DFT results

According to r²SCAN+D4, SiTe (space group R3m) has an E$_{f}$ of 0.24 eV/atom.
At the r²SCANh level, weberite Pb$_{2}$Sb$_{2}$O$_{7}$ (space group Ima2, orthorhombic) shows an E$_{f}$ of -1.49 eV/atom.
According to r²SCAN+rVV10, monoclinic V$_{3}$RbO$_{8}$ (space group P2$_{1}$/m, monoclinic) has an E$_{f}$ of -2.57 eV/atom.
At the r²SCAN level, tetragonal Mn$_{2}$LaBa$_{2}$O$_{7}$ (space group I4/mmm, tetragonal) shows an E$_{f}$ of -2.85 eV/atom.
According to r²SCAN+rVV10, Sn2P2S6 (space group R-3) has an E$_{f}$ of -0.36 eV/atom.
At the HSE level, rhombohedral Sc$_{2}$C$_{3}$N$_{6}$ (space group R-3c, rhombohedral) shows an E$_{f}$ of -0.78 eV/atom.
At the r²SCAN level, tetragonal InTi (space group P4/mmm, tetragonal) shows an E$_{f}$ of -0.27 eV/atom.
According to r²SCAN, Bi3Te2S2 (space group C2/m) has an E$_{f}$ of -0.21 eV/atom.